{"compound": "InBiS2", "space_group": "Cm", "method": "rVV10", "cell volume per atom [Å³/atom]": 28}
{"compound": "orthorhombic SrScAgTe3", "space_group": "Cmcm", "method": "r²SCAN", "hole effective mass m_h* harmonically averaged over directions [m₀]": 0.306}